Simulation summary

In3Ga3Se2STe3 in P1
functional: r2SCAN
remark: doubtful: it includes the strain energy of another functional's geometry
energy relative to the composition-weighted average of InGaSeTe and InGaSTe in their Cm forms: -0.013 meV per atom